C5H7BrO2Pd in P-1 by r2SCAN+rVV10 => calculated E_gap 2.5 eV
CuPd12Mg3 in P4/mmm by r2SCAN => calculated E_gap 0.0 eV
C10H18AuClCuN4O4 in C2221 by HSE06 => calculated E_gap 4.0 eV
C32H16CuF12N8Sb2 in P-1 by r2SCAN+rVV10 => calculated E_gap 0.0 eV